DFT results

Compound  Symmetry  Case  Theory  Remark  Result
YAG (Y3Al5O12)  Ia-3d  Nb on Al's site, on the 16a site with 6 O neighbours at a mean 1.92 Å  DD-RSH-CAM  -  distance from the Nb atom to its nearest neighbour, O (charge +2) 1.96 Å; displacement of the Nb atom from the lattice site (charge +2) 0.00 Å; distance from the Nb atom to its nearest neighbour, O (charge +1) 1.98 Å; displacement of the Nb atom from the lattice site (charge +1) 0.00 Å; distance from the Nb atom to its nearest neighbour, O (charge 0) 2.09 Å; displacement of the Nb atom from the lattice site (charge 0) 0.00 Å
rhombohedral YOF  -  Nb_Y  r2SCAN  this charge state isn't settled  distance from the Nb atom to its nearest neighbour, O (charge -2) 2.05 Å; displacement of the Nb atom from the lattice site (charge -2) 0.87 Å; distance from the Nb atom to its nearest neighbour, O (charge -3) 2.03 Å; displacement of the Nb atom from the lattice site (charge -3) 0.67 Å